Calculations on the (11-24) surface of TaNbB4 (P6/mmm) with r²SCAN yield a work function of 4.28 eV.
With GGA-PBEsol, we obtain for the (11-28) surface of YNiAs (P63/mmc) (no spin) a work function of 3.68 eV.
Calculations on the (011) surface plane of B19 WIr with r²SCAN yield a work function of 4.74 eV.
With r²SCAN, we obtain for the (211) surface plane of V₂MoSi (P4₂/mmc) a work function of 4.10 eV.
Calculations on the (001) surface plane of Mg₅In₆ (C2/m) with r²SCAN yield a work function of 3.86 eV.
With r2SCAN+rVV10, we obtain for the (100) surface plane of KLiMgSbP (P4/nmm) a work function of 3.25 eV.
Calculations on the (116) surface of V2ReH (I-4m2) with r²SCAN yield a work function of 4.09 eV.
With r²SCAN, we obtain for the (101) surface plane of FeCoGe₂ (P2₁) a work function of 4.82 eV.
Calculations on the (110) surface of Sr3LaO4 (Pm-3m) with GGA-PBEsol yield a work function of 2.29 eV.
Calculations on the (101̄0) surface plane of PdPo (P6₃/mmc) with r²SCAN yield a work function of 4.55 eV.
With r²SCAN, we obtain for the (201) surface of Co3P (Pnma) a work function of 4.63 eV.
Calculations on the (211) surface plane of NaInPb₂ (P4/mmm) with r²SCAN yield a work function of 3.50 eV.
Calculations on the (102) surface plane of LiNi₂P₂ (I4/mmm) (nonmagnetic calculation) with r²SCAN yield a work function of 4.25 eV.
With r²SCAN, we obtain for the (103) surface plane of Hf₂Ni (I4/mcm) (nonmagnetic calculation) a work function of 3.77 eV.
Calculations on the (100) surface plane of cubic perovskite BaNbO₃ (Pm3̄m) with r²SCAN yield a work function of 1.83 eV.
With r²SCAN, we obtain for the (110) surface plane of rhenium disilicide (I4/mmm) a work function of 4.67 eV. When ReSi2 (phase not stated) is measured, the work function is 4.02 eV.
Calculations on the (114̄) surface plane of Cs₃Ag₂ (C2/m) with GGA-PBEsol yield a work function of 2.34 eV.
With r²SCAN, we obtain for the (310) surface plane of Cu₄In₂Sn (Cmcm) a work function of 4.32 eV.
Calculations on the (116) surface plane of Ta₈MoGa₂Sn (P4₂/mmc) with r²SCAN yield a work function of 3.99 eV.
With r²SCAN, we obtain for the (100) surface plane of HoRhGe₂ (Immm) a work function of 4.32 eV.
Calculations on the (010) surface plane of super-Cmcm indium(III) antimonide with r2SCAN+rVV10 yield a work function of 4.41 eV. In the lab, InSb (zinc blende, F-43m) shows a work function of 4.77 eV.
Calculations on the (001) surface plane of Ta₂W₃Ge₂Si₈ (C2) with r2SCAN+rVV10 yield a work function of 4.21 eV.
With r²SCAN, we obtain for the (110) surface plane of Ir₆Zn₂B (Fm3̄m) a work function of 4.97 eV.
With r²SCAN, we obtain for the (10-14) surface of Mg4Cu20CdZn15 (R-3m) a work function of 4.05 eV.